First-principles data

IrMo3Ta4 in #47, Hf on the Ta site (next to 4 Ir and 4 Mo), x_Hf = 25% / r²SCAN+SOC (remark: doubtful: the average over energy may be far from the value at the Fermi level itself, and can even change the other way) / electronic DOS in a window of about ±0.4 eV centered on the Fermi energy: 0.586 states/eV per atom
Pd3RhAs8 in #148, Au on the Pd site, on 1 of 6 sublattice sites / SevenNet-0 (machine-learned potential) / substitutional energy: 0.93 eV
Al4AuPdY2 in #38 / r²SCAN+rVV10 / formation enthalpy: -0.80 eV/atom
Al2GaBN4 (100) surface in #82, d_slab = 8.5 Å / r²SCAN (remark: doubtful: a missing or small moment may come from starting with too little spin, or none) / γ_surf: 5.01 J/m^2